Ga5Al2Sb7 [Imm2], neutral Al vacancy, 28-atom cell | r²SCAN | mean outward displacement of first-shell atoms from the defect site: -0.272 Å | maximum host-atom displacement: 0.381 Å
SiO2 [P6322], neutral O vacancy (site 2 of 2), 36-atom cell | GGA-PBE | mean outward displacement of first-shell atoms from the defect site: -0.359 Å | maximum host-atom displacement: 0.359 Å
ZrTaC2 [R-3m], neutral Zr-on-Ta antisite, 28-atom cell | GGA-PBEsol | mean outward displacement of first-shell atoms from the defect site: 0.048 Å | maximum host-atom displacement: 0.049 Å
InAlP2 [#115], neutral In on the Al site, 32-atom cell | GGA-PBEsol | mean outward displacement of first-shell atoms from the defect site: 0.138 Å | maximum host-atom displacement: 0.138 Å
SnGeO4 [Pmn21], neutral Sn vacancy, 24-atom cell | GGA-PBEsol | mean outward displacement of first-shell atoms from the defect site: 0.035 Å | maximum host-atom displacement: 0.335 Å
In7GaAsSb7 [P1], neutral Sb-on-In antisite (site 6 of 7), 32-atom cell | GGA-PBEsol | mean outward displacement of first-shell atoms from the defect site: 0.112 Å | maximum host-atom displacement: 0.169 Å
rutile iron difluoride, neutral F-site vacancy, 24-atom cell | GGA-PBEsol | mean outward displacement of first-shell atoms from the defect site: -0.095 Å | maximum host-atom displacement: 0.137 Å
HfNi5 [#216], neutral Ni-site vacancy (16-fold site), 24-atom cell | GGA-PBEsol | mean outward displacement of first-shell atoms from the defect site: 0.015 Å | maximum host-atom displacement: 0.026 Å
Ni4AuCuSn2 [#166], neutral Au-site vacancy, 32-atom cell | GGA-PBEsol | mean outward displacement of first-shell atoms from the defect site: -0.048 Å | maximum host-atom displacement: 0.081 Å
ZrScHg6 [#187], neutral Sc on the Hg site (site 1 of 2), 24-atom cell | r²SCAN | mean outward displacement of first-shell atoms from the defect site: -0.019 Å | maximum host-atom displacement: 0.205 Å
KNbO3 [Amm2], neutral O vacancy (5-fold site), 30-atom cell | r²SCAN | mean outward displacement of first-shell atoms from the defect site: 0.052 Å | maximum host-atom displacement: 0.150 Å
tungsten mononitride [#156], neutral W-site vacancy, 36-atom cell | r²SCAN | mean outward displacement of first-shell atoms from the defect site: 0.066 Å | maximum host-atom displacement: 0.304 Å
CdZn2STe2 [#8], neutral Te-site vacancy (next to 2 Cd and 2 Zn), 36-atom cell | r²SCAN | mean outward displacement of first-shell atoms from the defect site: -0.125 Å | maximum host-atom displacement: 0.790 Å
Zr2TiN3 [#164], neutral Zr-site vacancy, 24-atom cell | GGA-PBEsol | mean outward displacement of first-shell atoms from the defect site: 0.069 Å | maximum host-atom displacement: 0.112 Å
MoSiC2 [#186], neutral Mo-site vacancy, 32-atom cell | GGA-PBE | mean outward displacement of first-shell atoms from the defect site: 0.212 Å | maximum host-atom displacement: 0.445 Å
GeSi5N8 [#166], neutral N-site vacancy (next to 1 Ge and 3 Si), 28-atom cell | GGA-PBE | mean outward displacement of first-shell atoms from the defect site: -0.014 Å | maximum host-atom displacement: 0.228 Å
NbWSe3Te [#156], neutral Te-site vacancy, 24-atom cell | rev-vdW-DF2 | mean outward displacement of first-shell atoms from the defect site: -0.119 Å | maximum host-atom displacement: 0.152 Å
ZrTiN2 [C2/m], neutral Ti vacancy (site 2 of 2), 24-atom cell | GGA-PBEsol | mean outward displacement of first-shell atoms from the defect site: 0.119 Å | maximum host-atom displacement: 0.148 Å
CdZn3O4 [#156], neutral Zn-site vacancy (site 3 of 3), 32-atom cell | GGA-PBE | mean outward displacement of first-shell atoms from the defect site: 0.207 Å | maximum host-atom displacement: 0.238 Å
TiNb2MoSi8 [#21], neutral Si-site vacancy (next to 1 Mo, 2 Nb, 9 Si and 2 Ti), 24-atom cell | r²SCAN | mean outward displacement of first-shell atoms from the defect site: -0.027 Å | maximum host-atom displacement: 0.102 Å
Hf2ZrTiO8 [P-42m], neutral Hf vacancy, 24-atom cell | GGA-PBE | mean outward displacement of first-shell atoms from the defect site: 0.259 Å | maximum host-atom displacement: 0.311 Å
Hf4Al2CN [#164], neutral C-site vacancy, 32-atom cell | GGA-PBE | mean outward displacement of first-shell atoms from the defect site: 0.062 Å | maximum host-atom displacement: 0.062 Å
aurostibite (gold diantimonide), neutral Au-site vacancy, 24-atom cell | GGA-PBE | mean outward displacement of first-shell atoms from the defect site: -0.210 Å | maximum host-atom displacement: 0.256 Å
GeBi2Te4 [#166], neutral Bi on the Ge site, 28-atom cell | rev-vdW-DF2 | mean outward displacement of first-shell atoms from the defect site: 0.125 Å | maximum host-atom displacement: 0.194 Å